Computed values

At the r2SCAN+rVV10 level, the Rb2NiCl5(100) surface in I4mm, no. 107 (14.1 Å thin film) shows a valence band maximum below the vacuum level of 6.82 eV.

According to HSE06 hybrid DFT, the (010) surface of SrSn5Te6 in C2/m (13.5 Å film) has a valence band maximum below the vacuum level of 4.98 eV.

According to HSE06 hybrid DFT, the alpha-cristobalite germania(101) surface (4.1 Å thin film) has a valence band maximum below the vacuum level of 9.55 eV.

At the r2SCAN+D4 level, an ultrathin sheet of Ga2SeS in Cm, no. 8 (2-layer) (remark: doubtful) shows a valence band maximum below the vacuum level of 5.82 eV.

At the SCAN+rVV10 level, the RuBiSb(010) surface in P2_1/c, no. 14 (6.8 Å thin film) shows a valence band maximum below the vacuum level of 4.69 eV.

At the HSE06 hybrid DFT level, the K2HOBr(010) surface in P2_1/m, no. 11 (8.4 Å thin film) shows a valence band maximum below the vacuum level of 6.08 eV.

At the HISS level, a sheet of In2SeS in P63mc (2 layers) shows a valence band maximum below the vacuum level of 6.61 eV.

At the rev-vdW-DF2 level, an ultrathin sheet of tellurium disulfide in C2, no. 5 (2-layer) shows a valence band maximum below the vacuum level of 5.70 eV.

At the DFT (PBEsol) level, the RbScGeCl6(11-20) surface in P312, no. 149 (6.7 Å thin film) shows a valence band maximum below the vacuum level of 6.90 eV.

According to r2SCAN meta-GGA, the lead dioxide(001) surface in Pnnm, no. 58 (8.5 Å thin film) has a valence band maximum below the vacuum level of 6.77 eV.

At the DFT (PBEsol) level, a (010)-cut slab of strontium metatantalate (about 8 Å thick, orientation given in the ordered crystal's axes, with vanadium in place of the outermost tantalum) shows a valence band maximum below the vacuum level of 6.53 eV.

At the HSE06 hybrid DFT level, the Ga4NP2As(11-20) surface in P3m1, no. 156 (5.6 Å thin film) shows a valence band maximum below the vacuum level of 5.82 eV.

At the r2SCAN+D3(BJ) level, the (10-10) surface of CsKNaP in P-3m1 (9.0 Å film) shows a valence band maximum below the vacuum level of 1.78 eV.

At the DFT (PBEsol) level, the AgIn2AsSe2(100) surface in I-4m2, no. 119 (4.3 Å thin film) shows a valence band maximum below the vacuum level of 4.64 eV.

According to HSE06+D3, an ultrathin sheet of SbSeCl in C2/m, no. 12 (number of layers: 1) has a valence band maximum below the vacuum level of 6.48 eV.

According to optB88-vdW, the BaGaAl(100) surface in P4/nmm, no. 129 (4.4 Å thin film) has a valence band maximum below the vacuum level of 2.94 eV.

According to HISS, the Sr3CaS4(110) surface in P4/mmm, no. 123 (5.9 Å thin film) has a valence band maximum below the vacuum level of 5.56 eV.

According to HSE12, the thallium triiodide(001) surface in Pnma, no. 62 (4.8 Å thin film) has a valence band maximum below the vacuum level of 6.85 eV.

According to HISS, the Cd3SSe2(010) surface in Cc, no. 9 (19.1 Å thin film) has a valence band maximum below the vacuum level of 6.61 eV.

At the r2SCAN+D3(BJ)-ATM level, an ultrathin sheet of WMoS3Se in Cm, no. 8 (2-layer) (remark: doubtful) shows a valence band maximum below the vacuum level of 5.83 eV.

At the r2SCAN meta-GGA level, the scandium(III) sulfide(001) surface in Fddd, no. 70 (16.4 Å thin film) shows a valence band maximum below the vacuum level of 5.76 eV.

At the HSE06 hybrid DFT level, the (010) surface of Si4C3Ge in Pmc21 (11.3 Å film) shows a valence band maximum below the vacuum level of 5.52 eV.

In the lab, CdTe (F-43m) shows an ionisation energy of 5.72 eV. At the r2SCAN meta-GGA level, the cadmium telluride(001) surface in Pnma, no. 62 (11.5 Å thin film) shows a valence band maximum below the vacuum level of 5.61 eV.

At the HISS level, the RhNiP(100) surface in P4/nmm, no. 129 (3.5 Å thin film) shows a valence band maximum below the vacuum level of 5.22 eV.